Calculated properties

When titanium silicide (Ti$_{2}$Si) (Immm, #71) (on the lattice of Ti2Ga) is calculated with HSE06 hybrid DFT, the calculated VBM–CBM gap is 0.00 eV.